DFT results

Crystal	Space group	Functional	Remark	Result
monoclinic Li3Mg2SbS6	C2/m, no. 12	HSE06	-	computed minimum direct band gap 1.99 eV; computed Eg^SOC 1.86 eV; computed smallest direct gap including spin–orbit coupling (SOC) 1.99 eV
monoclinic NaCuF4	P21/c, no. 14	r²SCAN	-	dNN(Cu–F) 1.75 Å; dNN(Na–F) 2.22 Å
triclinic C4H18N2O9P2	P-1, no. 2	r2SCAN+rVV10	-	average electron effective mass 0.96 m_0
monoclinic VMoNi4	C2/m, no. 12	r²SCAN	-	wavelength at the reflectance minimum 660 nm; R at the reflectance dip 60 %
Li2Ti6O13	C2/m	r²SCAN	-	ratio of bulk to shear moduli (K/G) 3.42; longitudinal sound velocity 7.77 km s⁻¹; transverse elastic wave velocity vt 3.57 km s⁻¹; Debye-averaged speed of sound 4.02 km s⁻¹; T_Debye 517 K; minimal lattice thermal conductivity (k_min) 1.5 W/(m·K)
rhombohedral KNaPb2Cl6	R3, no. 146	r2SCAN+rVV10	-	electric field gradient Vzz at K 1.16 ×10²¹ V/m²; EFG asymmetry parameter η at the K site 0.00; size of the K NMR quadrupolar coupling CQ 1.70 MHz; highest K NQR frequency 0.848 MHz; electric field gradient Vzz at Na 0.171 ×10²¹ V/m²; EFG asymmetry parameter η at the Na site 0.00
Rb2InBr3	C2/c	r2SCAN+rVV10	-	mean Bader charge on rubidium atoms 0.84 e; mean Bader charge on indium atoms 0.68 e; mean Bader charge on bromine atoms -0.79 e
orthorhombic Pt2Ga	Pnma, no. 62	r²SCAN	-	average Bader volume of Pt 17.4 Å³; average Bader volume of Ga 9.9 Å³
orthorhombic Nd2SiO4Se	Pbcm, no. 57	r²SCAN	-	elastic tensor component C44 57.0 GPa; elastic tensor component C55 49.7 GPa; elastic tensor component C66 55.3 GPa
monoclinic C9H5Cl2NO	P2/c, no. 13	r2SCAN+rVV10 shifted to the HSE06 gap	-	optical absorption edge at 1 μm⁻¹ (direct transitions only) 3.08 eV; computed blueshift of the absorption onset from the bandgap 0.04 eV; optical absorption edge at 10 μm⁻¹ (direct transitions only) 3.25 eV; optical absorption coefficient for vertical transitions at a wavelength of 589 nm 0.00 per μm; ideal PCE at 0.5 μm absorber thickness (direct transitions only) 3.6 %
orthorhombic KEuBr3	Cmcm, no. 63	r2SCAN+rVV10	-	dNN(Eu–Br) 2.97 Å; dNN(K–Br) 3.23 Å
monoclinic Ba5CmO6	C2/m, no. 12	r²SCAN	-	plasma energy ħω_p 2.46 eV; root mean square (RMS) electron velocity on the Fermi surface 5.05 ×10⁵ m/s; resistivity–mean free path product (ρλ) 42.8 ×10⁻¹⁶ Ω m²; smallest principal plasma frequency 2.12 eV; Drude plasma energy (maximum over directions) 2.89 eV; best-axis ρλ 32.3 ×10⁻¹⁶ Ω m²
Rh2IrZn8	Immm	r²SCAN	-	mean Bader charge on rhodium atoms -0.77 e; mean Bader charge on iridium atoms -1.11 e; mean Bader charge on zinc atoms 0.33 e
orthorhombic Pd3Pt2Al	Cmmm, no. 65	r²SCAN	-	absorptive part ε2 of the interband dielectric function averaged from 800 to 2500 nm 54
monoclinic CrNbSe4S	P21/m, no. 11	r2SCAN+rVV10	metallic, and in good metals electrons carry most of the heat	ratio of bulk to shear moduli (K/G) 1.76; longitudinal sound velocity 3.65 km s⁻¹; transverse elastic wave velocity vt 2.08 km s⁻¹; Debye-averaged speed of sound 2.31 km s⁻¹; T_Debye 249 K; minimal lattice thermal conductivity (k_min) 0.57 W/(m·K)
B2 WMo	-	r²SCAN	-	modulus of elasticity in shear 143 GPa; Young's modulus 371 GPa; Poisson coefficient 0.29; crystallographic density Dx 14.7 g/cc; bulk modulus (K) 298 GPa; universal anisotropy index (5G_V/GR + KV/KR − 6) 0.10
monoclinic Sr2ZnSi2	C2/m, no. 12	r²SCAN	-	elastic tensor component C11 81.7 GPa; elastic tensor component C12 23.0 GPa; elastic tensor component C13 28.1 GPa; elastic tensor component C22 102 GPa; elastic tensor component C23 23.1 GPa; elastic tensor component C33 105 GPa
orthorhombic Ti2Nb3B6	Cmmm, no. 65	r²SCAN	-	C_abs/V of a small sphere in water (400–700 nm) 13 μm²/μm³; C_abs/V of a small sphere in water (700–1350 nm) 5.0 μm²/μm³
ScZnSn	P63/mmc	r²SCAN	-	ΔEf -0.46 eV per atom
orthorhombic HfMnAl2	Cmcm, no. 63	r²SCAN	-	logarithmic derivative of the magnetic moment with respect to volume 1.00; bulk modulus (K) 117 GPa
orthorhombic TiV2Ru	Immm, no. 71	r²SCAN	-	CIE L* 82; a* -2; b* value 0.00; colour coordinate C* (CIELAB) 2
tetragonal Rb2BaH4	I-42d, no. 122	r²SCAN	-	dNN(Ba–H) 2.78 Å; dNN(Rb–H) 2.85 Å
trigonal Nb10Si7	P-31m, no. 162	r²SCAN	-	CIE L* 77; a* 4; b* value 2; colour coordinate C* (CIELAB) 4
trigonal Y2SiBr2	P-3m1, no. 164	r2SCAN+rVV10	-	ab-plane hole mass 0.73 m_0; effective mass of holes in the c direction 20 m_0
Cs3K2HgF9	P-3m1	r²SCAN	-	atomic volume 21.6 Å^3/atom
CsRbGa2H8	R-3m	r²SCAN	-	size of the Rb NMR quadrupolar coupling CQ 7.55 MHz; highest Rb NQR frequency 3.78 MHz; electric field gradient Vzz at Ga 1.28 ×10²¹ V/m²; EFG asymmetry parameter η at the Ga site 0.00; size of the Ga NMR quadrupolar coupling CQ 5.28 MHz; highest Ga NQR frequency 2.64 MHz
triclinic Bi4(BO3)4(O2)	P-1, no. 2	r2SCAN shifted to the HSE06 gap	-	refractive index at 589 nm in a direction 32° from the b axis 2.00; RI at 589 nm (almost normal to the bc plane) 2.16; index of refraction at 589 nm for light polarized 14° from the c-axis 2.26
V4Mn5Si	P4/mmm	r²SCAN	-	net magnetization 0.42 μ_B/atom
Hf5NbN6	C2/m	r²SCAN	-	CIE L* 93; a* -1; b* value 5; colour coordinate C* (CIELAB) 6
hexagonal Ca3PtAl3Sn2	P-62m, no. 189	r²SCAN	-	5d orbital population per Pt atom (occupied states) 9.1; band center ε_5d − EF of occupied Pt states -3.34 eV; 3p orbital population per Al atom (occupied states) 2.4; band center ε_3p − EF of occupied Al states -2.92 eV; 5s orbital population per Sn atom (occupied states) 1.5; band center ε_5s − EF of occupied Sn states -7.21 eV
hexagonal Y3NiAl3Sn2	P-62m, no. 189	r²SCAN	-	electric field gradient Vzz at Y -0.74 ×10²¹ V/m²; EFG asymmetry parameter η at the Y site 0.18; electric field gradient Vzz at Ni 1.30 ×10²¹ V/m²; EFG asymmetry parameter η at the Ni site 0.00; size of the Ni NMR quadrupolar coupling CQ 5.10 MHz; highest Ni NQR frequency 2.55 MHz
cubic Ca2Ta2O6F	Fd-3m, no. 227	r²SCAN	-	fraction of incident sunlight absorbed by an opaque specimen 87 %; T_lum (film thickness 10 nm) 95 %; absorptive part ε2 of the interband dielectric function averaged from 800 to 2500 nm 2.2